Computed values

formula & space group & case & theory & remark & result \\
\hline
dimerized (100) face of Si0.5Ge0.5 (2×1 reconstruction, every dimer atom singly H-terminated) & - & methylsilane adsorbed, surface cell area 1.22 nm² & rev-vdW-DF2//r2SCAN+rVV10 & not checked against measurements; one random arrangement of the alloy & molecular adsorption energy (negative if bound) -0.25 eV \\
B at the (10-11)[1-210] symmetric tilt grain boundary of hcp Ru & - & 1 solute atom per 0.66 nm² & RPBE & only its sign in r2SCAN was checked against measurements & Rice-Wang change in the work of separation per solute atom (negative if embrittling) (solute at its most stable site on either fracture surface) -1.53 eV \\
β-Si3N4 (0001) with surface densities of 6.0 nm⁻² for OH and 6.0 nm⁻² for NH & - & Cl atom (bonded to Hf; accepting an H bond from N, accepting an H bond from O; one of 4 alike) of intact adsorbed HfCl4, coverage = 0.67/nm2 & r2SCAN+rVV10 & the surface is metastable, as it has a lower form; a bond of the surface opens & bond length Cl-Hf 2.45 Å; hydrogen-bond length from H to its acceptor (accepted from N) 2.60 Å; hydrogen-bond length from H to its acceptor (accepted from O) 2.35 Å; height above the adsorbate-free surface's top heavy atom 1.9 Å \\
interstitial O in amorphous In-Ga-Zn-O with an In:Ga:Zn atomic ratio of 1:3:6 & - & at a site where it rests at charge 0 as a peroxide ion, with O bonded to Zn at 1.92 Å, Zn at 1.95 Å, Zn at 2.24 Å, and O bonded to Zn at 1.98 Å, Zn at 2.10 Å, Fermi level at the conduction band minimum, against ½O2 & r²SCAN & a learned potential made the glass; not checked against measurements, and a related check on crystals missed; one site in one model & formation energy (charge 0) 1.05 eV \\
hydroxylated (111)-oriented slab of bixbyite Y2O3 with 3.1 bridged OH groups per nm² & - & C atom (in C3H9Si; bonded to 3 H and Si; one of 3 alike) of the adsorbed product of the step O-H* + SiMe3(NMe2) → O-SiMe3* + HNMe2, coverage = 0.52/nm2 & PBEsol ΔSCF on r2SCAN+rVV10 geometries & its lab check passed, but had no case like this; the product may have lower forms & core-level C 1s binding energy (from the vacuum level of the adsorbate-free surface, calibrated to one measured line) 288.81 eV \\
B/P co-doped amorphous silica (3 B and 2 P per 14 Si, Si28B6P4O75 supercell) & - & one HF molecule, diffusion bottleneck of a single cell, in an Si8B2O10 ring, centered 2.28 Å from the closest atom of the guest-free glass, closest contact d(H–O) = 1.49 Å & r2SCAN+rVV10 & the glass is a bond-switching model; for the intact gas, which may also react with the glass & length of the hop over the barrier 4.3 Å; largest net move of an atom of the glass in the hop over the barrier 0.3 Å; barrier of that single hop from its shallower side (at coarser settings) 0.40 eV; barrier of that single hop from its deeper side (at coarser settings) 0.57 eV \\
isolated Rh atom on 2×1-reconstructed Si(100) with each dimer atom capped by one F & - & surface reactions not excluded & HSE06+D3(BJ)//r2SCAN+rVV10 & the same calculation in r2SCAN+rVV10 missed its lab check; an atom lies within the surface; it reacts with the surface, and a lower structure may well be missing & binding energy against the free atom (positive if bound) 4.46 eV \\
gaseous CoH(CO)3 & - & name: tricarbonylhydridocobalt & ωB97M-V//ωB97X-D3(BJ) & - & Co 3d share of the orbital emptied by vertical ionization 89 %; Co 4s share of the orbital emptied by vertical ionization 10 %; root-mean-square radius of the orbital emptied by vertical ionization 0.9 Å \\
gaseous Te(SMe) & - & name: (methanethiolato)tellurium & ωB97M-V//ωB97X-D3(BJ) & not checked against measurements; a ground state's spin is unsure & adiabatic ionization energy 8.21 eV \\
clean Mo(110) & - & reaction Mo(NtBu)2(NMe2)2 → Mo(NtBu)(NMe2)2* + NtBu* (Mo(NtBu)2(NMe2)2 = bis(tert-butylimido)bis(dimethylamido)molybdenum) at a full inhibitor layer of trimethoxy(propyl)silane (bound by Si(nPr)(OMe)3 → SiC5H13O2* + CH2O* + ½ H2; 2.0 per nm²), surface cell area 1.54 nm² & optB88-vdW//r2SCAN+rVV10 & not checked against measurements; from a constrained structure, not a true saddle; its electronic state is in doubt & transition-state energy (relative to the separated reactants) 5.77 eV; activation barrier (from the adsorbed state) 6.93 eV; shift of the transition-state energy by the inhibitor (inhibited less uninhibited surface, each at its best site) 9.99 eV \\
am-HfO2 with 6.7 F per nm² of surface & - & etch step *HfF4 + *O + HF(g) + H2O(g) → *HfF4-F + *O-H + H2O(g) (HF splitting its H-F bond over HfF4 and O, with H2O as the proton's relay), seven-coordinate hafnium site, initial bond distances 1.96, 2.03, 2.03 Å to oxygen and 2.16, 2.18, 2.25, 2.43 Å to fluorine, 1.19 nm² cell & ωB97M-V//r2SCAN+rVV10 & not checked against measurements; a barrierless path may exist; a higher saddle may lie on the way; one patch of a glass that a learned potential made; one site of one small amorphous model; other bonds change too; the saddle covers only a later part of the step; the surface is metastable, as it has a lower form & overall barrier (largest rise from any state to a later one, desorption included) 0.54 eV \\
TiN & Fm-3m & cleavage on the (210) plane, cut between atomic planes 0.95 Å apart, with Ti and N outermost on both sides & r²SCAN & r2SCAN probably overstates the clean faces' magnetism & rigid separation energy (at a rigid opening of 0.15 Å) 0.209 J/m²; rigid separation energy (at a rigid opening of 0.3 Å) 0.691 J/m²; rigid separation energy (at a rigid opening of 0.45 Å) 1.284 J/m²; rigid separation energy (at a rigid opening of 0.49 Å) 1.448 J/m²; rigid separation energy (at a rigid opening of 0.6 Å) 1.896 J/m²; rigid separation energy (at a rigid opening of 0.8 Å) 2.653 J/m² \\
nickel monosilicide (NiSi) & Pnma, no. 62 & randomly located nickel vacancy defects (V_Ni), Ni-site fraction 6%, overall site fraction 3.1/100, no phonons, direction-averaged & PBEsol + Kubo-Greenwood & not checked against measurements & residual resistivity 30.2 μΩ cm; residual resistivity per defect concentration 9.7 μΩ cm per % of sites \\
amorphous In-Ga-Zn oxide (In:Ga:Zn = 5:1:3) & - & In atom (bonded to 6 O; 2.74 Å from the defect) at interstitial H (charge -1; as a hydroxyl; nearest metals Zn at 2.3 Å, Zn at 2.6 Å, Zn at 2.6 Å, In at 2.7 Å and Ga at 3.0 Å) & HSE06 on r2SCAN geometries & such values missed their lab check, which had only other elements; a learned potential made the glass; it may ionize in a larger cell; metals trap two of the electrons, and in HSE06 such forms are almost never as stable as charge +1 & quadrupole coupling C_Q of ¹¹⁵In -54 MHz \\
a-InGaZnO (In:Ga:Zn = 1:3:2) & - & O atom (bonded to 2 Ga and 1 Zn; 3.08 Å from the defect) at interstitial H (charge +1; as a hydroxyl; nearest metals Zn at 2.4 Å, In at 2.4 Å, Zn at 2.5 Å, Zn at 2.7 Å and Zn at 2.7 Å) & HSE06 on r2SCAN geometries & such values missed their lab check; a learned potential made the glass & quadrupole coupling C_Q of ¹⁷O 4.88 MHz \\
lutetium monosilicide (LuSi) & Cmcm, no. 63 & vacancy-mediated Si self-diffusion jump, migration path of 3.75 Å, initial-to-final site vector (0, 0, -1) in crystal coordinates & r²SCAN & not checked against measurements & energy barrier 3.45 eV \\
bare, unpassivated amorphous InGaZnO4 & - & Si atom (in Cl2HSi; bonded to H and 2 Cl, and to O of the surface) of reacted SiHCl3 (split into Cl2HSi (on O and Zn) and Cl (on Ga)), coverage = 0.86/nm2 & r2SCAN on r2SCAN+rVV10 geometries & one small patch, and a learned potential made the glass; other products may be lower & Bader charge of Si (ground state) 2.90 e; Bader charge of Si (with the core hole, counting its charge) 2.44 e; adsorbate's gain of Bader electrons with the core hole (which overstates the charge transfer) 0.32 \\
gaseous TeCl(OiPr) & - & name: chloro(isopropoxo)tellurium & binary-encounter-Bethe (BEB) theory on Hartree-Fock orbitals with an ωB97M-V threshold & not checked against measurements & peak total electron-impact ionization cross section 16.8 Å²; electron energy at the peak of the ionization cross section 72 eV \\
thermal ALD of IrAl on Al/Ir-terminated IrAl(110) from Ir(CH2CHCH2)3, then Al(CH3CH(CH2)CH3)3 & - & doses: 10 Pa for 2 s then 100 Pa for 10 s, with 5 s purges & a mean-field microkinetic model on r2SCAN+rVV10//rev-vdW-DF2 (worse than guessing on published processes) & this model missed its lab check; the model has no sink for the precursor's carbon, so any that stays limits growth; no growth of IrAl, with solid C favoured; that may be false, as this functional puts deposition too far uphill & net Al growth per cycle (100 °C) 0.00 atoms/nm²; net Ir growth per cycle (100 °C) 0.00 atoms/nm²; net Al growth per cycle (200 °C) 0.00 atoms/nm²; net Ir growth per cycle (200 °C) 0.00 atoms/nm² \\
organosilicate glass (SiCOH) with two methyl groups to three Si (modelled as Si27C18O45H54) & - & reaction Si-CH3 + H2S → Si-SH + CH4 of one molecule with one Si-CH3 bond, at one 1.84 Å bond picked for a low transition state, with the attacked Si bonded to 3 O and 1 C, and the leaving C to 3 H and 1 Si at angles of 109°, 112° and 112° to the bond, before the molecule comes & r2SCAN+rVV10 & the glass is a bond-switching model & Bader charge of the attacked Si 3.16 e; Bader charge of the leaving C -0.72 e \\
H⁻ production by DEA to gas-phase InHI2 with InI2 as the neutral fragment & - & - & B2GP-PLYP-D3(BJ)//ωB97X-D3(BJ) & not checked against measurements & thermochemical threshold energy at 0 K 2.03 eV \\
a-InGaZnO (In:Ga:Zn = 10:1:1) & - & Zn atom (bonded to 4 O; 3.79 Å from the defect) at an O vacancy (charge 0; the missing O was bonded to 2 In and 1 Ga; nearest metals In at 1.7 Å, In at 1.8 Å, Ga at 2.2 Å, In at 3.6 Å and Zn at 3.8 Å) & HSE06 on r2SCAN geometries & such values missed their lab check; a learned potential made the glass; it may ionize in a larger cell & quadrupole coupling C_Q of ⁶⁷Zn 30.9 MHz \\
the gas-phase dissociative ionization e⁻ + GaCl2(NH2) → GaCl(NH2)⁺ + Cl + 2 e⁻ & - & - & ωB97M-V//ωB97X-D3(BJ) & not checked against measurements & thermochemical threshold energy at 0 K 11.76 eV \\
a-InGaZnO (In:Ga:Zn = 5:1:6) & - & In atom (bonded to 6 O at 2.14 to 2.26 Å), pristine structure from quench run 4 & r²SCAN & such values missed their lab check, which had only other elements; a learned potential made the glass & quadrupole coupling C_Q of ¹¹⁵In 128 MHz; field-gradient asymmetry η 0.56 \\
Hf-doped zinc-blende AlN (12.5% of cation sites) with 4.17% compensating cation vacancies & - & σ = 0, single SQS configuration, Al40Hf6N48 & r2SCAN+rVV10 & not checked against measurements & lattice constant a 4.426 Å \\
the reaction Ru(chd)(CO)3* → Ru(cyclo[CH2CHCHCHCHCH])(CO)3* + H* on Al-terminated RuAl(100) & - & chd: 1,3-cyclohexadiene & r2SCAN+rVV10//rev-vdW-DF2 & the same calculation in rev-vdW-DF2 missed its lab check; an adsorbed state has a lower form, perhaps behind a barrier; the barrier may be too low, as DFT didn't follow the whole path & activation barrier from the adsorbed reactant 0.71 eV \\
acid hydrolysis of the In–As bond in the InAs cluster model InCl2(H2O)-AsH2 by aqueous H3O⁺ & - & 1 M etchant, +3 explicit H2O, hydrolytic cleavage & LC-ωPBE-D3(BJ)/SMD//B3LYP-D4 & this method missed its lab check; the metal has fewer neighbors than in many solids, so may react far more easily than its film; the metal may hold too few waters; ωB97M-V's barriers on metals are below measured ones & Gibbs energy barrier at 25 °C (largest rise from the reactants or any minimum reached first) 60.6 kJ/mol; log10 of the Eyring rate per bond in s⁻¹ (25 °C, 1 mol/L of etchant) 2.2 \\
freestanding ZrO2 membrane with (111) faces and 5 cation layers, derived from the polar oIII polymorph (Pca2_1) & - & polar along c, each face carrying 5 H2O per 46 Å² surface cell & r2SCAN on r2SCAN+rVV10 geometries & not checked against measurements & energy of the crystal that it was cut from relative to the bulk monoclinic (P21/c) phase 50.0 meV per cation \\
w-AlN:In with In at 8.33% of cation sites & - & (0001)-oriented film at -2% biaxial strain, single Al44In4N48 special quasirandom structure & PBEsol & the same calculation in r2SCAN+rVV10 missed its lab check & electromechanical coupling kt² 3.7 % \\
non-crystalline SiO2 with 4.1 surface OH groups per square nanometer & - & (2,4-dimethylpentadienyl)(ethylcyclopentadienyl)ruthenium adsorbed on a full inhibitor layer of (dimethylamino)trimethylsilane (bound by SiMe3(NMe2) + H* → SiC3H9* + C2H7N; 2.8 per nm²), in-plane cell area 1.45 nm², pressure of the gas 10 Pa & transition-state theory on rev-vdW-DF2//r2SCAN+rVV10 & not checked against measurements; one patch of a glass that a learned potential made; the slab has a lower form; with estimated vibrations & log10 of the equilibrium fractional coverage by the intact molecule, ignoring reactions (250 °C) -11.3 \\
an O vacancy in a stack of orthorhombic Hf0.5Zr0.5O2 between W(001) electrodes with 6.0 more O per nm² & - & 3.9 Å from the electrode's outer plane at interface 2, in the orthorhombic Hf0.5Zr0.5O2, at a site bonded to 2 Hf + 1 Zr, 7.5×10¹³ per cm² & r²SCAN & one site in one model; includes a wider rearrangement of the stack; not checked against measurements & formation energy at the electrode's Fermi level (against O2 molecules) 4.23 eV; scavenging energy to move this site's O into the electrode (negative if favourable) (between the electrode's inner atoms) 4.13 eV; energy to move this site's O to the nearer interface (negative if favourable) 0.99 eV \\
clean Cu(111) & - & reaction C2H5* + H2 → C2H6 + H* at a full inhibitor layer of iodoethane (bound by EtI → C2H5* + I*; 2.7 per nm²), in-plane cell area 1.48 nm², pressure of the gas 10 Pa & transition-state theory on r2SCAN+rVV10 & this method missed its lab check on layers' densities and losses & log10 of the rate constant of desorption of the gaseous product in s⁻¹ (250 °C) 11.1; log10 of the reaction probability per collision (250 °C) -6.6 \\